Simulation summary

DFT (PBE) predicts that the (100) surface of Nb$_2$W$_2$Mo (space group C2/m) (13.2 Å thick) has an electron work function of 4.20 eV.

DFT-LDA gives the (10$\bar{1}$0) surface of δ2-molybdenum mononitride (7.5 Å thick) an electron work function of 4.42 eV. Experimentally, MoN (phase not stated) has a work function of 5.33 eV (capacitor top electrode material).

WC predicts that a film with its surfaces parallel to the (001) planes of elemental tin (Sn) (~9 Å thick, outermost Sn replaced by Bi) (remark: doubtful) has an electron work function of 3.86 eV.

DFT (PBEsol) predicts that the (11$\bar{2}$0) surface of delafossite PtCoO$_2$ (5.6 Å thick) has an electron work function of 4.92 eV.

DFT (PBEsol) predicts that the (110) surface of CoNiSnSi (space group P4mm) (6.8 Å thick) has an electron work function of 4.55 eV.

r²SCAN+SOC predicts that P substituting for Se (next to 3 Ti) in a sheet of TaTi2Se6 (5.56% P) has an electron work function of 5.20 eV.

DFT (PBEsol) gives a 2D slab of Ta$_3$Te$_2$S$_4$ an electron work function of 4.72 eV.

DFT (PBEsol) gives the (100) surface of ThRu2Ge2 (space group I4/mmm) (8.5 Å film) an electron work function of 4.31 eV.